## C-site N complexed with H in the vicinity of the interface between SiO2 and basal-plane 4H-SiC, interface 1 (SiO2 on the silicon face, (0001), of 4H-SiC), 3.9 Å into the 4H-SiC
HSE06 results
remark: one site in one model; not checked against measurements
binding energy (positive if bound) relative to a free H atom (charge +1 before and after): -0.37 eV